Q: What does PBEsol give for the (110) face of GaInAsSb (space group P4mm, #99) (thickness t = 10.8 Å)?
A: The electronic DOS in a window of about ±0.2 eV centered on the Fermi energy is 0.296 states/eV per atom.